DFT results

crystal & symmetry & case & functional & result \\
\hline
orthorhombic Pt$_{2}$MoSi$_{3}$ & #26 & - & DFT (PBEsol) & DOS near E$_{F}$ (about ±0.4 eV) 0.211 states/eV per atom \\
Hf2TaC3 & C2/m & - & DFT (PBEsol) & DOS near E$_{F}$ (about ±0.4 eV) 0.233 states/eV per atom; energy per atom referenced to the C2/m-ordered phase with 50% unlike pairs -2.235 meV/atom \\
TaNb2Ru9 & P4/mmm & -2.4% uniaxial strain along [110] & DFT (PBE) & DOS near E$_{F}$ (about ±0.4 eV) 1.110 states/eV per atom; strain energy E$_{s}$ 10.40 meV/atom; axial stress under uniaxial loading (tensile positive) -9.558 GPa \\
orthorhombic ReMo$_{3}$S$_{8}$ & #25 & +1.6% (010) biaxial strain, out-of-plane dimension fixed & DFT-LDA & DOS near E$_{F}$ (about ±0.4 eV) 0.339 states/eV per atom \\